Calculated properties

We ran GGA-PBEsol on Ti$_{2}$PbBaO$_{6}$ (space group #25) (remark: doubtful) and found that its electron band mass is 0.67 m0.
When K2BiSbTe4 (space group C2/m) is calculated with GGA-PBEsol, the electron band mass is 0.14 m0.
We ran PBE+D3(BJ) on GeSiO4 (space group C2) (+1.5% biaxial strain in the (001) plane, other dimensions held) and found that its electron band mass is 0.83 m0.
We ran GGA-PBEsol on GaInSc$_{2}$S$_{6}$ (space group #8) (ε$_{biax}$ = +1% in the (001) plane) and found that its electron band mass is 0.85 m0.
We ran RPBE on InGa2Al2P5 (space group R3m) (+3% biaxial strain in the (11-20) plane) and found that its electron band mass is 0.12 m0.
When Ba$_{3}$B$_{2}$As$_{4}$ (space group #19) is calculated with GGA-PBEsol, the electron band mass is 0.70 m0.
We ran GGA-PBEsol on InScSi$_{2}$O$_{7}$ (space group #5) and found that its electron band mass is 0.52 m0.
When AlB3N3P (space group Pmm2) (at 3 GPa) is calculated with PBE+D3(BJ), the electron band mass is 0.39 m0.
When Cu$_{3}$AgOS (space group #160) is calculated with PBE+U+D3, the electron band mass is 1.07 m0.
We ran mBJ on ordered Ga$_{0.6}$In$_{0.2}$Al$_{0.2}$N (space group Cm) and found that its electron band mass is 0.36 m0.
When ZnSn$_{2}$F$_{6}$ (space group #71) is calculated with GLLB-SC, the electron band mass is 0.61 m0.
Measurements on Si3N4 (amorphous) find an electron mass of 0.5 m_e (film, approximate value). When willemite-II silicon nitride (space group #220) (ε$_{biax}$ = +0.5% in the (111) plane) is calculated with GGA-PBE (remark: doubtful), the electron band mass is 0.70 m0.
When PbGeCl2I2 (space group R-3m) is calculated with optB88-vdW, the electron band mass is 0.61 m0.
We ran GGA-PBEsol on GaScY$_{2}$N$_{4}$ (space group #10) and found that its electron band mass is 0.20 m0.
We ran r²SCAN on PbSnF2Br2 (space group P4mm) and found that its electron band mass is 0.42 m0.
We ran r²SCAN on TaSbO$_{5}$ (space group #107) (at p = 4 GPa) and found that its electron band mass is 1.24 m0.
We ran LDA on GeSi$_{2}$ (space group #156) (+2% uniaxial deformation along [0001]) and found that its electron band mass is 0.27 m0.
We ran r²SCAN on MgGeO$_{2}$ (space group #99) and found that its electron band mass is 0.54 m0.
When ordered Ge$_{0.5}$Si$_{2.5}$N$_{4}$ (space group #6) (ε$_{biax}$ = -2% in the (010) plane) is calculated with GGA-PBEsol, the electron band mass is 0.50 m0.
When AlBP$_{2}$ (space group #6) (under uniaxial strain of +1% in the [001] direction, other dimensions fixed) is calculated with mBJ, the electron band mass is 0.44 m0.
We ran GGA-PBEsol on GaCuMg$_{4}$O$_{6}$ (space group #10) (at p = 4 GPa) and found that its electron band mass is 0.56 m0.
We ran r²SCAN on Pb2TiZrO6 (space group Amm2) (remark: doubtful) and found that its electron band mass is 1.07 m0.
When In$_{3}$Sc$_{2}$YN$_{6}$ (space group #107) is calculated with GGA-PBEsol, the electron band mass is 0.29 m0.
We ran rev-vdW-DF2 on MoWSeTe$_{3}$ (space group #156) (ε$_{biax}$ = +0.5% in the (0001) plane) and found that its electron band mass is 0.84 m0.